Simulation summary

In experiments on VInO4 (phase not stated), the density is 4.61 g/cm³ (crystalline phase). Calculations on orthorhombic VInO4 with r²SCAN yield a ρ_calc of 4.69 g/cm3, an E_hull (compound itself excluded from the hull) of -44 meV/atom and a cohesive energy of the solid of 5.35 eV atom⁻¹.

Calculations on W3Nb3In3N8 (space group P3, no. 143) (spin polarization neglected) with r²SCAN yield a ρ_calc of 9.43 g/cm3, a cohesive energy of the solid of 5.88 eV atom⁻¹ and a DOS(E_F) of 0.342 per eV per atom.

With r2SCAN+rVV10, we obtain for ZrAs2Se5 (space group P-1, no. 2) a ρ_calc of 4.97 g/cm3, an E_hull (compound itself excluded from the hull) of 23 meV/atom and a cohesive energy of the solid of 3.86 eV atom⁻¹.

With r2SCAN+U, we obtain for Mn3SrO4 (space group C2/m, no. 12) a ρ_calc of 5.31 g/cm3 and an E_hull (compound itself excluded from the hull) of 19 meV/atom.